First-principles data

| Compound | Space group | Case | Method | Result |
|---|---|---|---|---|
| CsScCdF6 | P312, #149 | - | HSE06 | theoretical band gap 7.30 eV |
| RePt5 | Cmmm, #65 | - | r2SCAN | formation energy -0.03 eV/atom |
| TaZrMn4 | F-43m, #216 | at the lattice parameters of HfZrMn4 | SevenNet-l3i5 (machine-learned potential) | lowest optical phonon at the zone centre (negative if imaginary) 107.9 cm⁻¹ |
| OsTlOCl4 | C2/m, #12 | under biaxial strain of +2% in the (100) plane | rVV10 | volume 22.7 Å³/atom |